formula  space group  case  method  result
Al4La  I4/mmm, No. 139  cell parameters taken from Mg4La  HSE06  average DOS within approximately ±0.2 eV of the Fermi level 0.451 states/eV per atom
AgSc2Au  Fm-3m  -  r²SCAN-L  average DOS within approximately ±0.2 eV of the Fermi level 0.765 states/eV per atom; ⟨vF⟩ 4.213 10⁵ m/s
1T-TaS2  -  -1.2% isotropic strain within the (0001) plane  rVV10  average DOS within approximately ±0.2 eV of the Fermi level 0.500 states/eV per atom; ⟨vF⟩ 5.241 10⁵ m/s; ΔE vs. the undeformed cell 3.258 meV atom⁻¹; average in-plane stress (tensile positive) -2.278 GPa
Lu4N3  I4/mmm, No. 139  -  WC  average DOS within approximately ±0.2 eV of the Fermi level 0.282 states/eV per atom
ThCr2Si2-type SmIr2Si2  -  -  HSE06  average DOS within approximately ±0.2 eV of the Fermi level 0.426 states/eV per atom; spin polarization ratio near the Fermi energy 46.94 %; largest local magnetic moment (spin contribution) 5.735 Bohr magnetons
PdCu  P4/mmm, No. 123  cell parameters taken from AuCu  HSE06  average DOS within approximately ±0.2 eV of the Fermi level 0.331 states/eV per atom; ⟨vF⟩ 8.992 10⁵ m/s
Cu3AsS4  P-43m, No. 215  -  PBEsol+D3  average DOS within approximately ±0.2 eV of the Fermi level 0.279 states/eV per atom
Ba2Ir2Zn  Immm, No. 71  -  PBEsol  average DOS within approximately ±0.2 eV of the Fermi level 0.772 states/eV per atom; Voigt–Reuss–Hill shear modulus 23.21 GPa; VRH Young's modulus 62.94 GPa; polarization-averaged intraband plasma energy 3.558 eV; directionally averaged resistivity–mean free path product 18.85 10⁻¹⁶ Ω m²; isotropic Poisson ratio (VRH) 0.356
AuCd5  P-62m, No. 189  cell parameters taken from AuAg5  HSE06  average DOS within approximately ±0.2 eV of the Fermi level 0.197 states/eV per atom
Cu2GaAl2  P-3m1, No. 164  -  r²SCAN+D3(BJ)  average DOS within approximately ±0.2 eV of the Fermi level 0.252 states/eV per atom
trigonal BaSi2  -  -  HSEsol  average DOS within approximately ±0.2 eV of the Fermi level 0.223 states/eV per atom; ⟨vF⟩ 6.269 10⁵ m/s
NbTa2Mo  F-43m, No. 216  cell parameters taken from NbW2Mo  rSCAN  average DOS within approximately ±0.2 eV of the Fermi level 0.969 states/eV per atom
ScZrCo4  F-43m, No. 216  -  PBEsol+SOC  average DOS within approximately ±0.2 eV of the Fermi level 1.093 states/eV per atom
Pd2In3  P-3m1  +2% uniaxial strain along [11-20]  HISS  average DOS within approximately ±0.2 eV of the Fermi level 0.219 states/eV per atom; ΔE vs. the undeformed cell 2.662 meV atom⁻¹; longitudinal stress in uniaxial tension (+) or compression (−) 2.317 GPa
TiCuGaAl  Pmmm, No. 47  -  r²SCAN  average DOS within approximately ±0.2 eV of the Fermi level 0.412 states/eV per atom; ⟨vF⟩ 4.959 10⁵ m/s
YAu2Si2  I4/mmm, No. 139  strained +2.25% in shear between [110] and [001]  HSE06  average DOS within approximately ±0.2 eV of the Fermi level 0.190 states/eV per atom; ΔE vs. the undeformed cell 2.100 meV atom⁻¹; shear stress τ 1.618 GPa